First-principles data

When CaSn2Ge2O9 (C2) is calculated with LAK (remark: doubtful: it includes the strain energy of another functional's geometry), the formation energy referenced to the C2 phases of CaGe4O9 and CaSn4O9 is 55.59 meV atom⁻¹.
When a Cd atom occupying a Mo lattice site in wolframite-type MgMoO4 (P2/c) (1 in 4) is calculated with r2SCAN+D3(BJ), the net magnetic moment of the simulation cell (spin only) is 4 μ_B and the largest local magnetic moment (spin contribution) is 0.888 μ_B.
We ran SevenNet-0 (machine-learned potential) on Cr2TaNbC4 (R-3m) and found that its C44 is 108.3 GPa, its Poisson's ratio (Voigt–Reuss–Hill average) is 0.328, its longitudinal sound speed in the polycrystalline material is 6.416 km s⁻¹, its polycrystalline shear wave velocity is 3.245 km s⁻¹ and its Debye characteristic temperature from elastic data is 501.8 K.
When YPdGe2 (P21/m) is calculated with HSE06 hybrid DFT, the calculated band gap is 0.00 eV.
We ran EAM (force field) on PdNiCu (I4mm) and found that its VRH shear modulus G is 43.27 GPa, its isotropic Young's modulus in the Voigt–Reuss–Hill (VRH) scheme is 117.0 GPa, its C11 is 200.4 GPa, its C12 is 75.90 GPa, its C13 is 119.6 GPa and its C33 is 157.5 GPa.
We ran r2SCAN+SOC on the (10-10) surface of Sc2Au4ZnGa (R-3m) (6.6 Å film) (remark: doubtful: it includes the strain energy of another functional's geometry) and found that its specific surface energy is 1.13 J m⁻².
We ran AM05 on a Sn atom occupying a Sb lattice site (next to 4 Ga and 2 Sb) in In2Ga3Sb5 (F222) (1 in 15) (remark: doubtful: it includes the strain energy of another functional's geometry) and found that its ΔE_sub is 0.06 eV.
We ran OFR2 on Pd substituting for Ru (site 3 of 3) in Ca2Ru3CoB4 (P-4m2) (1 in 12) (remark: doubtful: it includes the strain energy of another functional's geometry) and found that its ΔE_sub is -0.37 eV.
We ran r2SCAN meta-GGA on a neutral Ti vacancy in Hf3Ti2Pt3 (P63/mcm) (32-atom cell) and found that its mean density of states in a window of roughly ±0.4 eV centred on EF is 0.816 states/eV per atom.
We ran vdW-DF3-opt1 on the SrCuGe (110) surface (I41md) (7.6 Å film) and found that its workfunction is 3.56 eV.
We ran DFT-LDA on a neutral Zr vacancy (11-fold site) in Zr5Zn2Sn (Fmmm) (32-atom cell) and found that its mean density of states in a window of roughly ±0.4 eV centred on EF is 1.257 states/eV per atom.
When a P atom occupying a C lattice site (site 4 of 6) in Ta4NbV3C8 (Pmm2) (1 in 16) is calculated with r2SCAN+SOC, the ΔE_sub is 2.02 eV.